DFT results

Calculations on Sr₂TmGaSe₅ (Cmc2₁, orthorhombic) with HSE06 (remark: 4f levels left out) yield a calculated minimum direct band gap of 2.11 eV.